DFT results

| crystal | symmetry | system | functional | remark | result |
|---|---|---|---|---|---|
| monoclinic GeSiZr | C2/c | -3.6% uniaxial strain parallel to [001] | DFT-PBEsol | - | electronic density of states near the Fermi level (within about 0.2 eV) 0.313 states/eV per atom; energy relative to the unstrained structure 21.00 meV per atom; uniaxial tensile stress (negative in compression) -10.96 GPa |
| trigonal GaIn2Se3 | P-3m1 | - | revPBE | - | electronic density of states near the Fermi level (within about 0.2 eV) 0.406 states/eV per atom |
| orthorhombic B4Co2Mo | Immm | ε = -3% along [001], all other strain components zero | DFT-PBE | - | average nearest-neighbor distance ⟨dNN⟩ 1.907 angstrom; shortest B–X distance (X in the first shell) 1.770 angstrom; longest B–X distance (X = first-shell neighbor) 2.035 angstrom |
| hexagonal CMo | P63/mmc | constrained to the MoN lattice | DFT-PBE | - | electronic density of states near the Fermi level (within about 0.4 eV) 0.343 states/eV per atom |
| monoclinic HfO8SiZr2 | Pm | - | DFT-PBE | - | electron band mass 0.71 m_e |
| GaIn3SSe3 | - | 2D sheet, in-plane strain: +1.5%, biaxial | DFT-PBEsol | doubtful | harmonic mean of the directional hole effective masses 3.020 m_e |
| orthorhombic AlGaN3Sc | Imm2 | - | DFT-PBE | - | electron band mass 0.51 m_e |
| hexagonal AlCo6Mo | P-6m2 | (11-20)-plane biaxial strain: -0.8% | EAM (force field) | - | energy relative to the unstrained structure 0.675 meV per atom; direction-averaged in-plane stress σip (positive for tension) -1.015 GPa |